First-principles data

* Al2Co3W (P4/mmm), +1.5% equibiaxial strain in (001), other strain components zero: hybrid DFT (HSE06) N(E) within ~0.2 eV of E_F 0.170 states/eV per atom, ΔE vs. the undeformed cell 9.474 meV/atom, mean in-plane stress σ_∥ (positive = tensile) 8.451 GPa
* MoP2 (C2/m), (001)-plane biaxial strain: -3%: hybrid DFT (HSE06) (remark: doubtful: the average over energy may be far from the value at the Fermi level itself, and can even change the other way) N(E) within ~0.2 eV of E_F 0.122 states/eV per atom
* Ge2Mo5Si3 (P4/mmm): r2SCAN+rVV10 N(E) within ~0.2 eV of E_F 0.933 states/eV per atom
* MoSe3TaTe (P3m1): optB88-vdW N(E) within ~0.2 eV of E_F 0.491 states/eV per atom
* MgAg2PbS4 (P-42m): DFT (r2SCAN) N(E) within ~0.2 eV of E_F 0.180 states/eV per atom
* CuGaIrRh (F-43m): hybrid DFT (HSE06) N(E) within ~0.2 eV of E_F 0.464 states/eV per atom, avg. Fermi velocity v_F 7.417 10⁵ m/s, isotropic shear modulus μ (Hill approximation) 96.95 GPa, E_Hill 255.1 GPa, elastic stiffness c11 315.3 GPa, elastic stiffness c12 187.8 GPa
* NbRu2RhAl2 (P4mm): optB88-vdW N(E) within ~0.2 eV of E_F 0.500 states/eV per atom
* Sc2ZnZr (P4/mmm): DFT (r2SCAN) N(E) within ~0.2 eV of E_F 0.986 states/eV per atom
* Ba2PtCu (R3m): DFT (LDA) N(E) within ~0.2 eV of E_F 0.908 states/eV per atom, avg. Fermi velocity v_F 3.077 10⁵ m/s
* MoPtRhW (Pmmm): WC N(E) within ~0.2 eV of E_F 0.699 states/eV per atom, avg. Fermi velocity v_F 4.349 10⁵ m/s
* B2 TiCo (Pm-3m), +2.25% shear strain between [001] and [110]: r2SCAN+rVV10 N(E) within ~0.2 eV of E_F 0.598 states/eV per atom, avg. Fermi velocity v_F 4.209 10⁵ m/s, spin polarization P close to the Fermi level 65.99 %, largest single-site spin moment (m_max) 1.362 Bohr magnetons, ΔE vs. the undeformed cell 1.923 meV/atom, shear stress 2.102 GPa
* HgCd3S2Se2 (R3m): r2SCAN+rVV10 N(E) within ~0.2 eV of E_F 0.216 states/eV per atom
* CdLa2 (Cmcm): HSEsol N(E) within ~0.2 eV of E_F 0.878 states/eV per atom
* AgAuInNi (I-4m2): hybrid DFT (HSE06) N(E) within ~0.2 eV of E_F 0.375 states/eV per atom, avg. Fermi velocity v_F 8.905 10⁵ m/s, isotropic shear modulus μ (Hill approximation) 24.59 GPa, E_Hill 69.16 GPa, elastic stiffness c11 135.6 GPa, elastic stiffness c12 110.6 GPa
* MoTa3W2 (P3m1): DFT (LDA) N(E) within ~0.2 eV of E_F 0.699 states/eV per atom
* LuC8 (P6/mmm), on the lattice of LaC8: r2SCAN+rVV10 N(E) within ~0.2 eV of E_F 0.243 states/eV per atom
* Heusler Cu2InY: hybrid DFT (HSE06) N(E) within ~0.2 eV of E_F 0.269 states/eV per atom, avg. Fermi velocity v_F 8.301 10⁵ m/s
* Hf5Ga2C3 (R-3m), at 8 GPa: DFT (r2SCAN) N(E) within ~0.2 eV of E_F 0.216 states/eV per atom
* CNi2 (P-62m): HISS N(E) within ~0.2 eV of E_F 0.230 states/eV per atom
* Al3Ca2 (Fdd2): optB86b-vdW N(E) within ~0.2 eV of E_F 0.487 states/eV per atom
* SnPtS2Te2 (P2/m), -3.6% uniaxial strain along [100], other dimensions held: r2SCAN+rVV10+SOC N(E) within ~0.2 eV of E_F 0.103 states/eV per atom, ΔE vs. the undeformed cell 3.085 meV/atom, uniaxial tensile stress (negative in compression) -1.058 GPa
* AgAu6Li (Cmmm), uniaxially strained by +1.5% along [010]: r2SCAN+SOC N(E) within ~0.2 eV of E_F 0.254 states/eV per atom, ΔE vs. the undeformed cell 0.738 meV/atom, uniaxial tensile stress (negative in compression) 0.950 GPa
* Ta5W (P-3m1): MS-PBEl N(E) within ~0.2 eV of E_F 1.108 states/eV per atom
* La2InCu (Fm-3m), on the lattice of La2AgCu: DFT (r2SCAN) N(E) within ~0.2 eV of E_F 0.986 states/eV per atom, avg. Fermi velocity v_F 2.764 10⁵ m/s
* C5Si2Ta2Ti (P3m1): HSEsol N(E) within ~0.2 eV of E_F 0.292 states/eV per atom, isotropic shear modulus μ (Hill approximation) 95.70 GPa, E_Hill 250.7 GPa, elastic stiffness c11 383.5 GPa, elastic stiffness c12 133.4 GPa, elastic stiffness c13 132.1 GPa
* PbZr (Cmcm): DFT (PBEsol) N(E) within ~0.2 eV of E_F 0.570 states/eV per atom
* Au2CaMg (P4/mmm), [100], [001] shear strain component = +1.2%: r2SCAN+SOC N(E) within ~0.2 eV of E_F 0.357 states/eV per atom, avg. Fermi velocity v_F 8.726 10⁵ m/s, ΔE vs. the undeformed cell 0.289 meV/atom, shear stress 0.378 GPa
* Ir2InGa (P4/mmm): hybrid DFT (HSE06) N(E) within ~0.2 eV of E_F 0.257 states/eV per atom, avg. Fermi velocity v_F 9.032 10⁵ m/s
* Al2B6Zn (P6/mmm): DFT (PBEsol) N(E) within ~0.2 eV of E_F 0.104 states/eV per atom
* AuHfPt2 (I4/mmm), (001)-plane biaxial strain: -1%: DFT (r2SCAN) N(E) within ~0.2 eV of E_F 0.283 states/eV per atom, avg. Fermi velocity v_F 7.118 10⁵ m/s, ΔE vs. the undeformed cell 2.931 meV/atom, mean in-plane stress σ_∥ (positive = tensile) -2.917 GPa
* Ag2P2Sr (I4/mmm), same cell size and shape as SrPd2P2: HISS N(E) within ~0.2 eV of E_F 0.072 states/eV per atom
* CHf2N (Pnnm): DFT (PBEsol) N(E) within ~0.2 eV of E_F 0.325 states/eV per atom